- interstitial H atom just below the stepped (211) surface of iridium, least strongly bound atom of the H adlayer (15.1 nm⁻², 11 per cell), lowest-energy site at a depth of up to 2.15 Å, other adatoms remaining on the surface: BEEF-vdW on rescaled rev-vdW-DF2 geometries (remark: the same calculation in rev-vdW-DF2 missed its lab check on pure metals) energy referenced to hydrogen adsorbed on the surface 1.24 eV
- HfSiO4 in I41/amd, complex of F incorporated on the O sublattice and a Si-on-Hf antisite defect, charge 0, spin 1/2, about C1 symmetry, nucleus: O with 2 Si at 1.66 to 1.74 Å and 1 Hf at 2.35 Å, 1.74 Å from the atom with the most spin: DD-PBE0 on HSE06 geometries isotropic ¹⁷O hyperfine constant A_iso -78.5 MHz, ¹⁷O dipolar hyperfine coupling T (A∥ = a_iso + 2T) -8.24 MHz, CQ(¹⁷O) -5.00 MHz, local spin population from Voronoi analysis 0.052 electrons
- SiO2 etching in water (cluster Si(OH)F2-OSiH3, Si-O bond broken by 2 HF), 3 extra explicit H2O, [preassociated etchant] = 1 M, associative mechanism: DLPNO-CCSD(T)/CBS//B3LYP-D4 plus ωB97M-V/SMD solvation (remark: this method missed its lab check) G(reactant complex) − G(separated reactants) at 25 °C 28.6 kJ/mol
- O vacancy with added NH near the interface of HfO2/SiO2 on Si(001), a-SiO2, 0.1 Å from interface 1 = upper Si(001) surface in contact with SiO2: r²SCAN (remark: one site in one model; not checked against measurements) passivation reaction energy (negative if exothermic) exchanging atoms with N2 molecules and H2 molecules at a Fermi level at mid-gap of Si -1.91 eV, ΔEr of passivation by NH3 releasing H2 (ΔEr < 0 exothermic), EF = midgap of Si -0.92 eV
- polar orthorhombic (Pca21) Hf0.5Zr0.5O2 with Ce on 12.5% of the cation sites, (111) epitaxial film, biaxial strain of +2%, alloy modelled by one Hf14Zr14Ce4O64 SQS, spatially uniform switching by oxygen transit through the metal planes, via Pbcm: r²SCAN+rVV10 (remark: this method missed its lab check; real films switch at far lower fields) intrinsic Ec from the steepest slope of the path (forward) 14.7 MV/cm, backward-switching intrinsic Ec, from the steepest gradient of the energy–polarization path 15.1 MV/cm
- a-In–Ga–Zn–O with cation ratio In:Ga:Zn = 1:3:2, O atom (bonded to 2 Ga and 1 Zn; 3.63 Å from the defect) at an O vacancy holding one H (charge -1; as H on metal; the missing O was bonded to 2 Ga and 1 Zn; nearest metals Ga at 1.5 Å, Ga at 1.6 Å, Zn at 2.0 Å, Ga at 3.5 Å and Zn at 3.5 Å): HSE06 on r²SCAN geometries (remark: such values missed their lab check; a learned potential made the glass; metals trap two of the electrons, and in HSE06 such forms are almost never as stable as charge +1) ¹⁷O quadrupolar coupling constant C_Q 5.85 MHz
- SiMe3(NHSiMe3) adsorbed on bare monoclinic HfO2(001), not dissociated, surface concentration 0.95E14 cm-2: r²SCAN+rVV10 (remark: the surface is metastable, as it has a lower form; at best metastable, as a reacted form is lower in r2SCAN+rVV10; a bond of the surface opens) shortest interfacial C-Hf bond, adsorbate C to substrate Hf 2.55 Å, shortest H···O hydrogen-bond distance (adsorbate N-H donor) 1.87 Å, largest adsorption-induced change in Si-C bond length 0.060 Å, largest adsorption-induced change in N-H bond length 0.016 Å, largest adsorption-induced change in Si-N bond length 0.013 Å
- amorphous gallium zinc oxide with an atomic Ga:Zn ratio of 5:1, nearest metal to an H on metal at interstitial H (charge -1): LAK ΔSCF on r²SCAN geometries (remark: not checked against measurements; a learned potential made the glass; without the cell's charged background, about 0.2 eV higher per unit of positive charge; some sites include a lasting rearrangement of the glass; most sites probably have a lower form) lowest Zn 2p binding energy shift among 6 Zn sites with respect to the Zn average in the defect-free film -0.36 eV, Zn 2p core-level shift (CLS) from the mean Zn 2p BE of the defect-free film, maximum across the 6 sites that are Zn 0.63 eV